First-principles data

| crystal | system | theory | remark | result |
|---|---|---|---|---|
| gas-phase reaction PMe2(NEt2) → PMe2 + NEt2 | - | a collision-limit estimate on CCSD(T)//PBE0-D3(BJ) | not checked against measurements | upper limit of log10 k∞ (k∞ in s⁻¹) at 200 °C -11.9; upper limit of log10 k∞ (k∞ in s⁻¹) at 300 °C -6.4; upper limit of log10 k∞ (k∞ in s⁻¹) at 400 °C -2.5 |
| HfO2 (Pbcn, SG 60) with magnesium at 3.12% of cation sites, charge neutrality being kept by oxygen vacancies at 1.56% of oxygen sites | unstressed, disorder represented by a single Hf31MgO63 quasirandom cell | PBEsol | not checked against measurements | total energy difference with respect to the polar Pca2_1 polymorph 74.6 meV per formula unit |
| gaseous WCl2(OiPr)4 | - | PBE0-D3(BJ) | - | interatomic distance between the central tungsten atom and the chlorine atom of the ligand 2.416 Å; interatomic distance between the central tungsten atom and the oxygen atom of the ligand 1.843 Å; intrinsic atomic orbital charge on the central W 1.84 e; QTAIM atomic charge q(W) at the central atom 3.06 e |
| Pca2₁ ZrO2 with 3.12% Ca on cation sites, compensated by vacancies on 1.56% of O sites | (111) thin film, in-plane biaxial strain +3%, one Zr31CaO63 quasirandom supercell, homogeneous ferroelectric switching along the Pbcm path in which O²⁻ penetrates the cation planes | LDA | the same calculation in r2SCAN+rVV10 missed its lab check; real films switch at far lower fields | intrinsic coercive field from the maximum slope of the switching path, forward 16.4 MV/cm; intrinsic switching field from the maximum slope of the energy path, backward 16.1 MV/cm |
| the reaction CH3* + O* → CH2* + OH* on Mo(321) | - | rev-vdW-DF2 | this method missed its lab check | activation energy relative to the separately adsorbed reactants 1.42 eV |
| amorphous oxide of Ga and Zn in the atomic ratio 1:5 | O atom (neighbours Ga at 1.78 Å (which has 4 O), Ga at 1.83 Å (4 O), Zn at 2.00 Å (4 O)), defect-free quenched configuration #1 | LAK ΔSCF on r2SCAN geometries | not checked against measurements; a learned potential made the glass | O 1s XPS binding energy shift vs. the mean over O atoms in the defect-free film 0.49 eV |
| one hydrogen atom introduced into the amorphous Ti35Al15N50 structure | averaged over cells, excluding ZPE | PBEsol on rescaled r2SCAN geometries | not checked against measurements; one hop may have a higher saddle; for H in metallic glasses such barriers are mostly above the measured ones; a learned potential made the glass | per-atom permeation barrier relative to gaseous H2 1.20 eV; E_a,diff 1.89 eV |
| missing oxygen atom in an amorphous InGaZnO4 network quenched at 270 K/ps | N = 168 atoms, sample 2 | r²SCAN | a learned potential made the glass; not checked against measurements; corrected for the glass's own relaxation | long-range migration barrier from the lowest-energy site, charge state +2 1.45 eV |